DFT results

- monoclinic zirconium dioxide, oxygen divacancy (VO–VO), charge -1, spin 1/2, on the O site with 4 Zr at a mean 2.21 Å and the O site with 4 Zr at a mean 2.21 Å, about Ci symmetry, nucleus: Zr with 5 O at 2.06 to 2.26 Å, with the most spin, mean of 2 alike: DFT-HSE06 (remark: hardly checked against measurements for such a metal; the orbital term is left out, and may be large; the isotropic part lacks core polarization) anisotropic component (A∥ − A_iso)/2 of the ⁹¹Zr hyperfine tensor 7.71 MHz